Calculated properties

Crystal	Space group	Method	Result
Cr₂FeO₂₄P₆V₃	#1	r2SCAN+U	me* 13.00 m0
BaBi₂HgMg	#156	HSE06	theoretical energy gap 0.00 eV
calcium zinc oxysulfide	#29	r²SCAN	effective electron mass in the b direction 0.29 m0; electron m* (∥ c) 0.41 m0; electron effective mass along [100] 0.42 m0
BaTe₈Ti₄	#166	r2SCAN+rVV10	main component Vzz of the EFG tensor at Ba -6.86 ×10²¹ V/m²; barium electric field gradient (EFG) asymmetry parameter 0.00; Ba quadrupolar coupling constant CQ (absolute value) 39.2 MHz; highest ν_NQR(Ba) 19.6 MHz
C₂₆H₂₄CuF₂N₄O₈	#2	r2SCAN+rVV10	occupation n_2p per N atom 3.8; centroid of the occupied N 2p PDOS (E_VBM = 0) -5.27 eV; occupation n_1s per H atom 0.6; centroid of the occupied H 1s PDOS (E_VBM = 0) -6.37 eV; occupation n_3d per Cu atom 9.3; centroid of the occupied Cu 3d PDOS (E_VBM = 0) -1.98 eV
CuF₄Na₂	#14	r²SCAN	density-of-states mass of conduction electrons 7.3 m0; effective density of states at the conduction band edge at 300 K 4.9e+20 cm^-3; ΔE to next CB (same spin) 0.00 eV; ΔE from CBM to opposite-spin CBM 2.60 eV; effective mass of a hole (m*h) 11 m0; density-of-states mass md* for holes 9.5 m0
Au₂CuNi	#65	r²SCAN	partial DOS of Ni 3d states at EF per eV and Ni atom 0.67; partial DOS of Cu 3d states at EF per eV and Cu atom 0.049; partial DOS of Au 5d states at EF per eV and Au atom 0.076
K₆Mo₄O₂₁U₂	#2	r²SCAN	elastic stiffness C24 -0.3 GPa; elastic stiffness C25 -2.5 GPa; elastic stiffness C26 -4.5 GPa; elastic stiffness C34 3.8 GPa; elastic stiffness C35 -5.7 GPa; elastic stiffness C36 1.2 GPa
Pb9(ClO4)2F16	R-3	r2SCAN+rVV10	distance between the nearest chlorine and oxygen atoms 1.45 angstrom; distance between the nearest lead and fluorine atoms 2.33 angstrom
Ag₂In₂LaSc₂	#166	r²SCAN	bulk modulus B0 62 GPa
CeK₂TbTe₄	#10	r2SCAN+rVV10	E_f -1.66 eV atom⁻¹
CoGaPt₂	#139	r²SCAN	E_f -0.44 eV atom⁻¹
CsRb2TeF	P4/mmm	r2SCAN+rVV10 shifted to the HSE06 gap	real part of the refractive index at 589 nm with the electric field perpendicular to c 2.04; refractive index for 589 nm light polarised parallel to the c-axis 2.05
HPSr	#11	HSE06	theoretical energy gap 1.47 eV
Hg₂Mg₂O₆Ru	#12	r2SCAN shifted to the HSE06 gap	n (E ∥ b, λ = 589 nm) 2.17; n (λ = 589 nm, E at 10° to a) 2.27; refractive index at 589 nm at 18° to the c axis 2.69
C₅H₈N₄OS	#14	r2SCAN+rVV10	occupation n_2p per N atom 3.8; centroid of the occupied N 2p PDOS (E_VBM = 0) -5.53 eV; occupation n_3p per S atom 3.9; centroid of the occupied S 3p PDOS (E_VBM = 0) -3.80 eV
Ca2MgIrO6	P21/c	r²SCAN	energy above the convex hull 0.0 meV/atom; energy of cohesion 5.32 eV atom⁻¹; volumetric mass density 5.69 g/cc; DFT+SOC formation energy -2.326 eV atom⁻¹
Ga₁₂PtY₄	#229	r²SCAN	ε2^inter(0.5 eV) 115; ε2^inter(0.75 eV) 75; ε2^inter(1 eV) 46; ε2^inter(1.25 eV) 45; ε2^inter(1.5 eV) 37; ε2^inter(2 eV) 26
Pd3Te4	R-3m	r2SCAN+rVV10	partial DOS of Pd 4d states at EF per eV and Pd atom 0.22; partial DOS of Te 5s states at EF per eV and Te atom 0.024; partial DOS of Te 5p states at EF per eV and Te atom 0.43
BiNbSe	#12	r²SCAN	E_f -0.53 eV atom⁻¹
Fe₇Ni₂Y₃	#166	r²SCAN	atomic volume 15.5 A^3/atom
C₂₂H₂₃ClN₂O₃	#1	HSE06	theoretical smallest direct band-gap energy Eg,dir 4.17 eV; theoretical SOC-corrected band gap 4.11 eV
Ga₆Ni₅Sc₃	#59	r²SCAN	theoretical energy gap 0.00 eV
Cs₂O₁₂Pu₃Th	#148	r2SCAN+U	atomic volume 19.9 A^3/atom